Ti substituting for Al in MnAl12 (Im-3) (1 in 24) was studied in r2SCAN meta-GGA, where its lattice constant a equals 7.426 Å, its mean distance from the doped site to its 11 nearest neighbours equals 2.764 Å and its change in volume per atom equals 0.268 %.
Within r2SCAN meta-GGA, a neutral vanadium-site vacancy (v_{V}) in a sheet of VCdI4 (calculated in a cell of 36 atoms) is found to have a net spin moment of the cell of 13 μB and a largest spin moment on one atom of 2.743 μB.
SnPtO4 (#109) was studied in HSE06 hybrid DFT, where its volume equals 11 Å³ per atom.
Within HSEsol, a (001)-oriented surface of BiF2Cl (#63) (film thickness 14.3 Å) is found to have a calculated smallest direct gap of 4.504 eV.
RhCu5Al6 (Cmmm) was studied in HSE06 hybrid DFT, where its calculated band gap equals 0.0 eV.
Within HSE12, tetragonal zircon BiVO4 is found to have a calculated widest gap near the Fermi level of 4.265 eV and a calculated gap between filled and empty levels of 4.265 eV.
A (110)-oriented surface of V4W3Mn (#123) (film thickness 8.5 Å) was studied in DFT-LDA, where its calculated band gap equals 0.0 eV.
Ba2GaAsP (#59) was studied in WC, where its density of states within about 0.2 eV of the Fermi level equals 0.362 states/eV per atom.
A (110)-oriented surface of SrAgBi (#216) (film thickness 10.0 Å) was studied in r2SCAN+D3(BJ), where its electron affinity equals 3.3 eV.
Within r2SCAN meta-GGA, a neutral Ca-site vacancy (V_{Ca}) (5-fold site) in Ca3NbN3 (#63) (calculated in a cell of 28 atoms) is found to have a mean outward shift of the defect site's first shell of neighbours of 0.148 Å and a largest shift of a host atom of 0.227 Å.
BeZn2Hg2Te5 (P1) was studied in GGA-PBEsol, where its electron effective mass equals 0.06 electron masses.
A (110)-oriented surface of ZrAu2Al (#225) (film thickness 4.6 Å) was studied in GGA-PBEsol, where its surface energy equals 1.4 J/m².